First-principles data

Formula; Space group; System; Method; Result
AlBN2; P-4m2; at 2.5 GPa; PET-OMat-S (machine-learned potential); mean atomic volume 8.1 Å³/atom
Ca2ClInO3; P4/nmm; -; PBEsol; formation energy from the elements -2.29 eV/atom
InSi2; R-3m; -; LDA; formation energy from the elements 0.21 eV/atom
Cu3NbSeTe3; R3m; -; PET-OMAD-S (machine-learned potential); formation energy from the elements -0.29 eV/atom